DFT results

pyrochlore Sn2Ta2O7, p-type conduction
functional: HSE06 + spin-orbit coupling
remark: The holes are so heavy that they may hop rather than move in bands, which the calculation assumes
Seebeck coefficient at 900 K (doping 1e+18 per cm³): 835 μV/K
Seebeck coefficient at 900 K (doping 1e+19 per cm³): 636 μV/K
Seebeck coefficient at 900 K (doping 1e+20 per cm³): 438 μV/K
Seebeck coefficient at 900 K (doping 1e+21 per cm³): 235 μV/K